Q: What does r2SCAN molecular dynamics give for the recoil ejection of AlF from the surface of clean Al(110) surface after addition of 8.9 F/nm² (kick along the outward normal to the group AlF as a whole, which has 4 Al-F and 1 Al-Al bonds to the surface and whose Al lies 1.43 Å below the highest atom, 0.90 nm² cell at 0 K, one trajectory after a recoil of 11.63 eV)?
A: The magnetic moment within the AlF's atomic spheres (at 83.23 fs) is 0.22 μB, the magnetic moment within the AlF's atomic spheres (at 106.87 fs) is 0.20 μB, the magnetic moment within the AlF's atomic spheres (at 136.94 fs) is 0.14 μB, the magnetic moment within the AlF's atomic spheres (at 190.98 fs) is 0.00 μB and the magnetic moment within the AlF's atomic spheres (at 262.85 fs) is 0.00 μB.